According to DFT (r2SCAN), a substitutional Co impurity at the Ni site (Co_Ni) in LaIr3Ni2 (P6/mmm) (1 out of 12) has an electronic density of states near the Fermi level (within about 0.4 eV) of 0.885 states/eV per atom, a spin polarization near EF of -4.80 %, a total spin magnetic moment of the cell of 1.679 μ_B and a largest local spin magnetic moment μ_spin of 1.803 μ_B.
According to hybrid DFT (HSE06), a neutral Ga-site vacancy (V_Ga) in HfGaS (P4/nmm) (24-atom supercell) has an electronic density of states near the Fermi level (within about 0.4 eV) of 0.226 states/eV per atom.
At the DFT-PBEsol level, a neutral Ni-site vacancy (V_Ni) in Pd4Ni (R-3m) (35-atom supercell) shows an electronic density of states near the Fermi level (within about 0.4 eV) of 1.543 states/eV per atom, a spin polarization near EF of -27.96 %, a total spin magnetic moment of the cell of 12.99 μ_B and a largest local spin magnetic moment μ_spin of 0.936 μ_B.
At the rVV10 level, a substitutional As impurity at the Ta site (As_Ta) (14-fold site) in Ta2Se (P4/nmm) (1 out of 16) shows an electronic density of states near the Fermi level (within about 0.4 eV) of 0.612 states/eV per atom.
At the DFT-PBEsol level, a neutral Ni-site vacancy (V_Ni) in ScNi4As2 (P42/mnm) (28-atom supercell) shows an electronic density of states near the Fermi level (within about 0.4 eV) of 0.744 states/eV per atom.
According to AM05, Zr2GaC (R3m) has an electronic density of states near the Fermi level (within about 0.4 eV) of 0.455 states/eV per atom.
According to DFT-PBEsol, Au substituting for Pd in BaPd2Cu3 (P6/mmm) (1 in 12) has an electronic density of states near the Fermi level (within about 0.4 eV) of 0.300 states/eV per atom.
At the r²SCAN+SOC level, AuCu3Zn4 (P4/mmm) shows an electronic density of states near the Fermi level (within about 0.4 eV) of 0.240 states/eV per atom.
At the HISS level, a substitutional W impurity at the Ir site (W_Ir) (site 1 of 2) in TaIr (Pmma) (dopant: W, 8.33%) shows an electronic density of states near the Fermi level (within about 0.4 eV) of 0.522 states/eV per atom.
According to AM05, Sc3InO2 (Pmmn) has an electronic density of states near the Fermi level (within about 0.4 eV) of 0.394 states/eV per atom.
At the HSE12s level, neutral Ga on the Pt site (Ga_Pt) in Mg3Pt2PdGa3 (P31m) (27-atom supercell) shows an electronic density of states near the Fermi level (within about 0.4 eV) of 0.296 states/eV per atom.
According to hybrid DFT (HSE06), a neutral Al-site vacancy (V_Al) (4-fold site) in Ba2In5Al3 (P-4m2) (30-atom supercell) has an electronic density of states near the Fermi level (within about 0.4 eV) of 0.249 states/eV per atom.
At the DFT-PBEsol level, a substitutional Bi impurity at the Co site (Bi_Co) in HfCoSi (Pnma) (1 out of 8) shows an electronic density of states near the Fermi level (within about 0.4 eV) of 0.609 states/eV per atom.
According to HSE12, a neutral Sc-site vacancy (V_Sc) (next to 8 In and 4 Sc) in Sc3In2Al (P4/mmm) (24-atom supercell) has an electronic density of states near the Fermi level (within about 0.4 eV) of 0.399 states/eV per atom.
According to DFT (r2SCAN), a substitutional Sb impurity at the Te site (Sb_Te) in Ba2AuTe2F2 (P-4m2) (1 out of 8) has an electronic density of states near the Fermi level (within about 0.4 eV) of 0.403 states/eV per atom.
According to DFT-PBEsol, TiNb3Al6Pt6 (Pmm2) has an electronic density of states near the Fermi level (within about 0.4 eV) of 0.654 states/eV per atom, a GH of 81.71 GPa, a Young's modulus (Voigt–Reuss–Hill average) of 213.4 GPa, an ω_max(Γ) of the simulation cell of 339.4 cm⁻¹, a mixing enthalpy with respect to Pmmn Nb2Al3Pt3 and Pmmn Ti2Al3Pt3 of -8.214 meV per atom and a polycrystalline Poisson's ratio ν (Hill average) of 0.306.